PBE gives Ti2La3N3O4 (space group I-4m2, #119) (uniaxial [110] strain of +2%, laterally clamped) a CBM effective mass of 0.49 m_e.

PBEsol predicts that GaVO4 (space group Cmmm) has a CBM effective mass of 0.72 m_e.

r²SCAN gives an isolated sheet of ReWNbS6 (remark: doubtful) a CBM effective mass of 0.87 m_e.

PBE+D3(BJ) predicts that W4S7Te (space group Cm, #8) ([100] axis strained uniaxially by +0.8%) has a CBM effective mass of 0.54 m_e.

LDA predicts that B2NP (space group R3m) (remark: doubtful: the gap is so narrow that the bands may be inverted) has a CBM effective mass of 0.40 m_e.

LDA gives NiPS3 (space group C2/m) (-1% biaxial strain in the (001) plane) (remark: doubtful: the gap is so narrow that the bands may be inverted) a CBM effective mass of 1.16 m_e.

PBE predicts that SnSi5Ge6 (space group Pm, #6) ([100] axis strained uniaxially by -0.8%) (remark: doubtful) has a CBM effective mass of 0.14 m_e.

r²SCAN predicts that VTaSc2O8 (space group I-4, #82) has a CBM effective mass of 3.42 m_e.

PBEsol+D3 predicts that In2Zn2O5 (space group P6_3/mmc, #194) has a CBM effective mass of 0.14 m_e.

PBE+D2 gives orthorhombic silicon(IV) sulfide (ε_biax = +2.4% in the (001) plane) a CBM effective mass of 0.93 m_e.

RPBE gives an isolated sheet of InGe2SbS5 a CBM effective mass of 0.25 m_e.

r2SCAN+rVV10 gives ZnHgCd2Se4 (space group P3m1, #156) a CBM effective mass of 0.06 m_e.

vdW-DF-cx gives LiMg6GaO8 (space group P4/mmm) (+2% uniaxial strain along [110]) a CBM effective mass of 0.42 m_e.

PBE gives hafnium zirconate (space group I4_1/a, #88) (ε_biax = +2% in the (001) plane) a CBM effective mass of 0.81 m_e.

MS2 gives InGaAl2AsP2Sb (space group Pm) (+1.5% shear strain between [001] and [010]) a CBM effective mass of 0.18 m_e.

WC gives InScN2 (space group R-3m, #166) a CBM effective mass of 0.40 m_e.

PBEsol predicts that Zn3Cd3STe5 (space group Cm, #8) (ε_biax = -1.5% in the (001) plane) has a CBM effective mass of 0.08 m_e.

PBE predicts that Sn2ScKO6 (space group Pmm2, #25) has a CBM effective mass of 0.29 m_e.

PBEsol gives Mg3CdS4 (space group P-43m) (-1.5% biaxial strain in the (111) plane) a CBM effective mass of 0.23 m_e.

PBEsol predicts that a sheet of WMoTe4 (remark: doubtful) has a CBM effective mass of 0.50 m_e.

r²SCAN predicts that rutile titanium(IV) oxide (remark: doubtful) has a CBM effective mass of 0.88 m_e. When TiO2 (anatase, I41/amd) is measured, the electron mass is 1 m_e (smallest effective mass, slightly oxygen-deficient).

LAK gives TiPbSr2O6 (space group I4/m, #87) a CBM effective mass of 0.39 m_e.

r2SCAN+D3(BJ)-ATM predicts that SnGeSi2O8 (space group Pm, #6) has a CBM effective mass of 0.36 m_e.

PBEsol predicts that Sn2BiLiO6 (space group R3, #146) (P = 2 GPa) has a CBM effective mass of 0.93 m_e.

GFN1-xTB (tight binding) predicts that Mo4Se4TeS3 (space group Cm, #8) ([100] axis strained uniaxially by +2%) has a CBM effective mass of 0.93 m_e.

PBEsol gives Na2TaNbO6 (space group P4/mmm) (+1.12% shear strain between [001] and [100]) (remark: doubtful) a CBM effective mass of 0.40 m_e.

GFN1-xTB (tight binding) predicts that GeSi5N8 (space group Pm, #6) (-3% biaxial strain in (001), no Poisson relaxation) has a CBM effective mass of 0.78 m_e.

LDA predicts that YHF2 (space group P4/mmm, #123) has a CBM effective mass of 1.76 m_e.

PBEsol gives Mg5Se4Te (space group Imm2) a CBM effective mass of 0.18 m_e.

PBE+D3(BJ) predicts that Zn3MgO4 (space group Cm, #8) has a CBM effective mass of 0.20 m_e.

optB88-vdW predicts that Hf2SnPbO6 (space group P4/mmm, #123) (remark: doubtful) has a CBM effective mass of 0.27 m_e.

PBEsol predicts that strontium zinc tungstate (space group Fm-3m, #225) has a CBM effective mass of 1.60 m_e.